DFT results

DFT (r2SCAN) run on intermetallic Sc2MgPt3 (P4/mmm) finished: reflectance at a wavelength of 450 nm = 42 %, reflectance at a wavelength of 550 nm = 56 %, reflectance at a wavelength of 633 nm = 67 %, reflectance at a wavelength of 650 nm = 68 %
DFT (r2SCAN) run on lanthanum palladium silver germanide La2Pd3AgGe4 (P-4m2) finished: reflectance at a wavelength of 450 nm = 42 %, reflectance at a wavelength of 550 nm = 48 %, reflectance at a wavelength of 633 nm = 49 %, reflectance at a wavelength of 650 nm = 52 %
DFT (r2SCAN) run on strontium yttrium platinum oxide Sr2YPtO6 (Fm-3m) finished: reflectance at a wavelength of 450 nm = 12 %, reflectance at a wavelength of 550 nm = 10 %, reflectance at a wavelength of 633 nm = 12 %, reflectance at a wavelength of 650 nm = 12 %
DFT (r2SCAN) run on scandium germanide ScGe (I4_1/amd) finished: reflectance at a wavelength of 450 nm = 47 %, reflectance at a wavelength of 550 nm = 46 %, reflectance at a wavelength of 633 nm = 48 %, reflectance at a wavelength of 650 nm = 49 %
DFT (r2SCAN) run on NbTiCP (P-6m2) finished: reflectance at a wavelength of 450 nm = 48 %, reflectance at a wavelength of 550 nm = 52 %, reflectance at a wavelength of 633 nm = 53 %, reflectance at a wavelength of 650 nm = 54 %
DFT (r2SCAN) run on strontium iridium platinum silicide Sr2IrPt3Si4 (P-4m2) finished: reflectance at a wavelength of 450 nm = 48 %, reflectance at a wavelength of 550 nm = 57 %, reflectance at a wavelength of 633 nm = 60 %, reflectance at a wavelength of 650 nm = 59 %
DFT (r2SCAN) run on sodium nitride Na3N (Pnma) finished: reflectance at a wavelength of 450 nm = 34 %, reflectance at a wavelength of 550 nm = 29 %, reflectance at a wavelength of 633 nm = 26 %, reflectance at a wavelength of 650 nm = 26 %
DFT (r2SCAN) run on lanthanum copper aluminum germanide La2Cu4AlGe3 (P-4m2) finished: reflectance at a wavelength of 450 nm = 47 %, reflectance at a wavelength of 550 nm = 50 %, reflectance at a wavelength of 633 nm = 48 %, reflectance at a wavelength of 650 nm = 48 %